| Crystal | Symmetry | Theory | Energy of formation [eV/atom] |
|---|---|---|---|
| ScMgPdIn | F-43m | DFT-r2SCAN | -0.6 |